Computed values

Q: What does derived from r²SCAN and from the RPA on the volume (on PBEsol's orbitals) give for CsCl-type RbI [Pm-3m]?
A: The decrease in size with the random phase approximation is 3.7 %.